First-principles data

AM05 run on ZrHfPb2O6 in Fm-3m (remark: doubtful) finished: harmonic mean of the directional hole effective masses = 1.594 m_0
GGA-PBEsol run on HfZrTi2O8 in Pm finished: electron effective mass = 1.29 m_0
HSE run on Al5Cu6Ta in Cmmm, ε_biax = +1.6% in the (001) plane finished: theoretical E_gap = 0.00 eV
AK13 run on SnZnNa2S4 in I-42m (remark: doubtful) finished: harmonic mean of the directional hole effective masses = 2.415 m_0
HSE03 run on Ga12AuPtSr2 in I4/mmm, at the lattice parameters of Sr2PtAuAl12 finished: theoretical E_gap = 0.00 eV
HSE run on Bi2GeO5 in Cmc21, ε = -3.6% along [010], all other strain components zero finished: theoretical E_gap = 3.80 eV; vs measured: Bi2GeO5 (orthorhombic, Cmc21): optical gap 3.35 eV (powder, nanostructure, from absorption edge near 370 nm, nanosheet microflowers, UV-vis diffuse reflectance)
r²SCAN run on Tl12Fe in Im-3 finished: magnetization M = 0.23 μB/atom
GGA-PBEsol run on CoIr2Ti4 in R-3m finished: formation energy per atom = -0.60 eV/atom
HSE run on Al5W in R32, ε_biax = +1% in the (10-10) plane finished: mean density of states in a window of roughly ±0.2 eV centred on E_F = 0.258 states/eV per atom, total energy per atom referenced to zero strain = 2.783 meV/atom, average in-plane stress (tensile positive) = 2.979 GPa
MACE-MPA-0 (machine-learned potential) run on Au3Ti4 in I4/mmm finished: bulk modulus B = 146 GPa
PET-OMat-S (machine-learned potential) run on Au6Co in R-3m finished: lowest zone-center optical phonon frequency (negative if imaginary) = 10.69 cm-1
v2-sregTM run on Ge3Pb8C in P3m1 finished: theoretical E_gap = 0.00 eV